Simulation summary

- davemaoite (calcium metasilicate) (space group Pm3̄m, #221), Rh(Ca) center, sublattice concentration 1/8: r²SCAN substitutional energy 8.79 eV
- monoclinic C₂N₄SrZn (space group P2₁/m, #11), S(N) center (site 2 of 3), sublattice concentration 1/16: PBEsol substitutional energy 2.19 eV
- tetragonal AgPdZr (space group P4/nmm, #129), Mo(Zr) center, sublattice concentration 1/8: PBEsol substitutional energy 1.13 eV
- orthorhombic BiLa₅Rh₂ (space group Fmmm, #69), Sb(Bi) center, sublattice concentration 1/4: PET-MAD-S 1.6+D3(BJ) (machine-learned potential) (remark: doubtful) substitutional energy -0.37 eV
- orthorhombic NbO₅V (space group Pnma, #62), Ir(Nb) center, sublattice concentration 1/4: HSE06 (remark: doubtful: the cell isn't fully relaxed) substitutional energy 8.58 eV
- monoclinic Ge₃HfO₈ (space group C2/m, #12), In(Ge) center (site 2 of 2), sublattice concentration 1/9: r2SCAN+D3(BJ) substitutional energy 2.26 eV
- K4Ta3BiO12 (space group Im-3m), Mo substituting for Ta, 1 in 6: r²SCAN (remark: doubtful) substitutional energy 3.61 eV
- triclinic In₇P₂Sb₅ (space group P1, #1), Te(Sb) center (site 5 of 5), sublattice concentration 1/10: LDA (remark: doubtful: it includes the strain energy of another functional's geometry) substitutional energy -0.01 eV
- monoclinic Mg₃O₄Zn (space group C2/c, #15), Li(Mg) center (site 2 of 2), sublattice concentration 1/12: PBEsol (remark: doubtful) substitutional energy 3.00 eV
- Cd5ZnS3Te3 (space group Cm), In substituting for Cd (site 2 of 5), 1 in 15: r²SCAN (remark: doubtful) substitutional energy 0.97 eV
- tetragonal N₅Nb₄ (space group I4/m, #87), C(N) center (5-fold site), sublattice concentration 1/20: PBEsol substitutional energy 1.84 eV
- tetragonal FeInPd₆ (space group P4/mmm, #123), Ni(Fe) center, sublattice concentration 1/4: r2SCAN+rVV10 (remark: doubtful: it includes the strain energy of another functional's geometry) substitutional energy 0.87 eV
- triclinic Ga₂PSb (space group P1, #1), Cd(Ga) center (site 4 of 6), sublattice concentration 1/12: optB88-vdW (remark: doubtful: it includes the strain energy of another functional's geometry) substitutional energy 0.89 eV
- triclinic MnO₅SiZn (space group P1̄, #2), Ta(Mn) center (site 1 of 2), sublattice concentration 1/4: vdW-DF2 (remark: not the ground state; doubtful: it includes the strain energy of another functional's geometry) substitutional energy -4.52 eV
- Co2Al3Si (space group Fd-3m), Fe substituting for Co, 1 in 8: PBEsol substitutional energy 0.13 eV
- Ca2SnO4 (space group Imma), Ga substituting for Sn, 1 in 4: PBEsol substitutional energy 2.09 eV
- wurtzite BeO (space group P63mc), Sb substituting for Be, 1 in 24: PBEsol substitutional energy 10.93 eV
- Mn5Al8 (space group R3m), Ni substituting for Mn (next to 8 Al and 4 Mn), 1 in 10: PBEsol substitutional energy -0.36 eV
- B4PAsSb2 (space group Pmm2), Si substituting for As, 1 in 8: PBEsol (remark: doubtful) substitutional energy 0.24 eV
- Ca2Ru3CoB4 (space group P-4m2), N substituting for B (next to 4 Ru), 1 in 16: r²SCAN substitutional energy 0.50 eV
- rhombohedral CuIn₄Pt₂ (space group R3̄m, #166), Ag(Pt) center, sublattice concentration 1/8: SevenNet-l3i5 (machine-learned potential) substitutional energy 1.21 eV
- double perovskite barium indium tantalate, Sr(Ba) center, sublattice concentration 1/8: SevenNet-l3i5+D3(BJ) (machine-learned potential) substitutional energy 0.17 eV
- Mo₃S₄Se₄Ta, N(S) center (site 2 of 4) in a sheet, sublattice concentration 1/12: PBEsol substitutional energy 1.44 eV
- monoclinic Al₃As₃InSb (space group Pm, #6), Be(Al) center (next to 4 As), sublattice concentration 1/12: HSE06 (remark: doubtful: it includes the strain energy of another functional's geometry) substitutional energy 1.51 eV